DFT results

Q: What does HSE06 on r2SCAN geometries give for an In atom (bonded to 6 O; 2.31 Å from the defect) at an O vacancy (charge +2; the missing O was bonded to 1 In, 1 Ga and 2 Zn; nearest metals Zn at 2.1 Å, Zn at 2.2 Å, Ga at 2.2 Å, In at 2.3 Å and Ga at 2.9 Å) in amorphous InGaZnO4 (cooled at 3 K/ps) (remark: such values missed their lab check, which had only other elements; a learned potential made the glass)?
A: The quadrupole coupling constant C_Q of ¹¹⁵In is -167 MHz.